DFT results

Formula  Symmetry  Case  Functional  Remark  Result
isolated neutral S–Re atom pair  -  unrestricted formalism, lowest electronic state obtained  scalar-relativistic ωB97M-V  unlike r2SCAN's  excess of α over β electrons at an interatomic distance of 2 Å 3
MoP  No. 187  self-supporting film (orientation (11$\bar{2}$0), thickness 0.65 nm), conduction along [1$\bar{1}$00] at 300 K, 4 atomic planes thick  PBEsol on rescaled r2SCAN geometries  not checked against measurements  Sharvin conductance per unit width with E$_F$ shifted by -0.2 eV 4.93 G₀/nm; Sharvin conductance per unit width with E$_F$ shifted by -0.1 eV 3.60 G₀/nm; Sharvin conductance per unit width with E$_F$ shifted by +0.1 eV 3.16 G₀/nm; Sharvin conductance per unit width with E$_F$ shifted by +0.2 eV 4.00 G₀/nm
gaseous GaCl2(SMe)  -  name: dichloro(methanethiolato)gallium  binary-encounter-Bethe (BEB) theory on Hartree-Fock orbitals with an ωB97M-V threshold  not checked against measurements  total electron-impact ionization cross section at the peak 14.8 Å²; incident electron energy at maximum ionization cross section 71 eV
gas-phase reaction Si(CH3)3(N(CH3)2) → Si(CH2)(CH3)(N(CH3)2) + CH4  -  -  ωB97M(2)//PBE0-D3(BJ)  the same calculation in ωB97M-V missed its lab check on main-group barriers  ΔH‡ at 298 K for one step 350.4 kJ mol⁻¹
polar o-phase (Pca21) HfO$_2$ (101) film with 8 layers of metal ions and vacuum on both sides  -  polar along c, each face carrying 2 × 2 F in place of 2 O per 36 Å²  r2SCAN+rVV10  not checked against measurements; it may have no barrier to the lower form; only metastable; the k-mesh can miss a band edge  ionization energy I at the face with positive polarization charge 8.07 eV; ionisation potential at the negatively polarised face 9.70 eV; electron affinity (EA) on the face with positive polarisation charge 4.11 eV; electron affinity of the negative polar surface 5.75 eV; calculated band-gap energy (counting any surface states) 4.0 eV
fluorinated monoclinic ZrO2(-111), with 18.0 F per nm²  -  etch step *ZrF5 + HCl(g) → *ZrF5-Cl + H (on 1 O) (HCl splitting its H-Cl bond), lateral cell size: 1.33 nm²  RPBE//r2SCAN+rVV10  not checked against measurements; a lower path may exist; a surface atom is also pulled from its site; the surface is metastable, as it has a lower form  energy barrier from the adsorbed reactants to the transition state 1.16 eV; TS energy relative to isolated reactants 1.46 eV; overall energy barrier (largest rise from any state to a later one) 1.46 eV
aqueous ligand substitution [WO$_3$(OH)]⁻ + H$_4$SiO$_4$ → [WO$_3$(H$_3$SiO$_4$)]⁻ + H$_2$O  -  ligand, in any protonation state: silicate  PBE0-D3(BJ)/SMD//B3LYP-D4 with no outer waters  not checked against measurements, and ωB97M-V/SMD's mean absolute error on binding constants is 8.1 log units  logarithm of the equilibrium constant (log_10 K) at 25 °C 1.0
alpha-Pt$_2$Si  -  structure optimized with r2SCAN  PBEsol + Boltzmann transport with a constant relaxation time  the same calculation in r2SCAN missed its lab check on Hall coefficients for a constant mean free path; the mean Hall coefficient's sign depends on the scattering that is assumed; so anisotropic that a polycrystal's value can lie far from the mean  low-field ordinary Hall constant at 295 K for a field applied along the a direction (positive if hole-like) -0.637 ×10⁻¹⁰ m³/C; ordinary weak-field Hall coefficient at 295 K with the field along the c axis (negative for electron-like carriers) 0.599 ×10⁻¹⁰ m³/C; directionally averaged low-field Hall coefficient R$_0$ at T = 295 K -0.225 ×10⁻¹⁰ m³/C
aqueous cleavage of the Ge-Si bond of GeH-Si at a corner of a ten-atom cage cut from silicon and capped with H, as on a (111) face, with Si elsewhere (a cluster model of SiGe) by HF2⁻  -  3 extra explicit H2O, [etchant] = 1 M, direct route, no adduct  ωB97M-V/C-PCM//B3LYP-D4  this method missed its lab check; the change with temperature is unreliable; ωB97M-V's barriers for Ge and SiGe are far above those from measured etch rates  log10 of the per-bond transition state theory rate in s⁻¹ at 80 °C in 1 M etchant -14.6
diamond cubic Si  -  O$_\text{i}$-Se$_\text{Si}$ associate, charge +1, Cs symmetry, local vibrational mode: the 2nd highest of 2, mostly of atoms other than the defect's O  PBEsol at r2SCAN's lattice  -  vibrational wavenumber in the harmonic approximation using a cell with 64 sites and a single k point 624 cm-1
a-In–Ga–Zn–O with cation ratio In:Ga:Zn = 4:1:1  -  H atom (neighbours Ga at 1.79 Å (which has 4 O), In at 1.84 Å (5 O); nearest O at 2.47 and 2.49 Å) at an O vacancy holding one H (charge 0; as H on metal; the missing O was bonded to 1 In and 2 Ga; nearest metals In at 1.9 Å, Zn at 2.0 Å, In at 2.4 Å, In at 2.5 Å and Ga at 3.4 Å)  r²SCAN  not checked against measurements; a learned potential made the glass; the structure isn't a minimum in HSE06; this form is never the stable one in HSE06  A$_{iso}$(¹H) 9.1 MHz; principal value of A(¹H) with the smallest magnitude 8.3 MHz; second-strongest principal hyperfine coupling to the hydrogen-1 nucleus 8.6 MHz; ¹H hyperfine coupling tensor principal component (largest in magnitude) 10.4 MHz
first transition state in the aqueous cleavage of the Hf-N bond of Hf(OH)3-NH2 (a cluster model of the oxidised surface of a nitride of Hf) by HF2⁻  -  3 further explicit waters, etchant at 1 mol/L, a path on which the metal first binds the new group; at this point: Hf-F forms  B3LYP-D4/C-PCM  -  Hf(central)–N(leaving) bond length 2.409 Å; imag. freq. (abs. value) 125 cm-1; interatomic distance r(Hf-F) for the developing bond 2.853 Å; entering group–reaction centre–leaving group angle 130 degrees
RuO$_4$/α-cristobalite SiO$_2$(101), surface groups: 2.4 OSiMe3 nm⁻² + 2.4 OH nm⁻²  -  not dissociated, surface concentration 0.61E14 cm-2  r2SCAN+rVV10  one of several forms of this termination; at best metastable, as a reacted form is lower in r2SCAN+rVV10  substrate deformation energy E$_{def}$,sub 0.07 eV; adsorbate contribution to the deformation energy 0.01 eV; interaction energy of the deformed adsorbate and surface -0.69 eV; adsorption energy contribution from nonlocal vdW correlation -0.38 eV; zero-point vibrational energy difference upon adsorption 0.02 eV; highest normal-mode wavenumber of the adsorbate in the harmonic approximation 981 cm-1
Ag/h-BN free-standing monolayer with a pentagon-heptagon grain boundary, tilt angle 21.8°, homoelemental N-N bonds (one Ag atom)  -  as-landed position, atom supplied from below  r2SCAN+rVV10  -  net atomic charge of Ag from Bader analysis 0.02 e; Hirshfeld spin population of Ag, N↑ − N↓ 0.83 Bohr magnetons; total magnetic moment 1 Bohr magnetons; r$_{min}$(Ag–B) 2.67 Å
InGaZnO$_4$ with an amorphous structure  -  Zn atom (bonded to 4 O; 3.36 Å from the defect) at interstitial H (charge -1; as H on metal; nearest metals Zn at 1.7 Å, Ga at 1.7 Å, Zn at 2.7 Å, Ga at 3.2 Å and Ga at 3.2 Å)  LAK on r2SCAN geometries  such values missed their lab check; a learned potential made the glass; usually not the lowest form at this charge  ⁶⁷Zn quadrupole coupling C_Q (eQV_zz/h) -23.8 MHz
one H2 molecule on free-standing monolayer h-BN with a single N vacancy  -  the relaxed defect's two sides differ, and one is called the upper, in its physisorption well on the upper side  rev-vdW-DF2 on r2SCAN+rVV10 geometries  the molecule can also react with the sheet  total spin magnetic moment 1 Bohr magnetons